Calculated properties

DFT (PBEsol) gives Na6PO5Br (F-43m, cubic) a lowest optical phonon at the zone centre (negative if imaginary) of -35.83 cm⁻¹.
PET-OMat-S (machine-learned potential) predicts that Hf3VRh4 (I4/mmm, tetragonal) has a lowest optical phonon at the zone centre (negative if imaginary) of -76.98 cm⁻¹.
PET-OMat-S (machine-learned potential) gives Ru6Pd5Ni (Immm, orthorhombic) a lowest optical phonon at the zone centre (negative if imaginary) of 79.98 cm⁻¹.
DFT (PBEsol) gives FrCrS2 (R-3m) a lowest optical phonon at the zone centre (negative if imaginary) of 64.19 cm⁻¹.
DFT (PBEsol) gives TiCuNiGa (F-43m, cubic) a lowest optical phonon at the zone centre (negative if imaginary) of 141.7 cm⁻¹.
MACE-MPA-0 (machine-learned potential) predicts that V2RhAuNi8 (P-4m2, tetragonal) has a lowest optical phonon at the zone centre (negative if imaginary) of 61.95 cm⁻¹.
DFT (r2SCAN) gives Zr4AsP3 (Pm-3m, cubic) a lowest optical phonon at the zone centre (negative if imaginary) of 95.68 cm⁻¹.
DFT (r2SCAN) gives AmBr2 (P21/c) a lowest optical phonon at the zone centre (negative if imaginary) of 38.84 cm⁻¹.
PET-OMAD-S (machine-learned potential) predicts that NaZnSeH (R-3m, rhombohedral) has a lowest optical phonon at the zone centre (negative if imaginary) of 45.92 cm⁻¹.
PET-OMat-S (machine-learned potential) gives Pd3Pt2Ni3 (R3m, rhombohedral) a lowest optical phonon at the zone centre (negative if imaginary) of 35.26 cm⁻¹.
EAM (force field) gives Fe6CoNi5 (P2/m, monoclinic) a lowest optical phonon at the zone centre (negative if imaginary) of 82.70 cm⁻¹.
MACE-MPA-0 (machine-learned potential) predicts that B5N2PAs2 (R3m, rhombohedral) has a lowest optical phonon at the zone centre (negative if imaginary) of 99.69 cm⁻¹.
MACE-MPA-0 (machine-learned potential) gives Ba2RuHgO6 (Fm-3m, cubic) a lowest optical phonon at the zone centre (negative if imaginary) of -144.7 cm⁻¹.
r²SCAN+D3(BJ) gives C19H15NO6S4 (P-1, triclinic) (under an applied pressure of 0.5 GPa) (remark: doubtful: the cell isn't fully relaxed) a lowest optical phonon at the zone centre (negative if imaginary) of 25.74 cm⁻¹.
SevenNet-l3i5 (machine-learned potential) predicts that LuGaH4F2 (I4/mmm, tetragonal) has a lowest optical phonon at the zone centre (negative if imaginary) of -299.0 cm⁻¹.
PET-OMat-S (machine-learned potential) gives MgMnTeO6 (P312, trigonal) (remark: not the ground state) a lowest optical phonon at the zone centre (negative if imaginary) of 182.1 cm⁻¹.
PET-OMAD-S (machine-learned potential) predicts that Cs2ZnS2 (Ibam, orthorhombic) has a lowest optical phonon at the zone centre (negative if imaginary) of 42.37 cm⁻¹.
MACE-MPA-0 (machine-learned potential) gives LaTiAl2O6 (P-3m1, trigonal) a lowest optical phonon at the zone centre (negative if imaginary) of 91.16 cm⁻¹.
r²SCAN+D3(BJ) predicts that C20H20AsF6O4S12 (P-1) (at 3 GPa) has a lowest optical phonon at the zone centre (negative if imaginary) of 44.62 cm⁻¹.
EAM (force field) predicts that Fe3Pt2PdNi6 (Pmm2) has a lowest optical phonon at the zone centre (negative if imaginary) of 78.62 cm⁻¹.
optB88-vdW predicts that LiH (P6_3/mmc, hexagonal) has a lowest optical phonon at the zone centre (negative if imaginary) of 347.0 cm⁻¹.
DFT (PBEsol) gives MgHgBeS3 (P3m1) a lowest optical phonon at the zone centre (negative if imaginary) of 14.63 cm⁻¹.
PET-OMat-S (machine-learned potential) gives Hf2S2SeTe (P2_1/m, monoclinic) (remark: doubtful: it relaxed to a cell whose proportions differ from the given one's by over 8%) a lowest optical phonon at the zone centre (negative if imaginary) of 29.77 cm⁻¹.
DFT (LDA) predicts that CS2 (Pnma, orthorhombic) (under an applied pressure of 2 GPa) has a lowest optical phonon at the zone centre (negative if imaginary) of 33.09 cm⁻¹.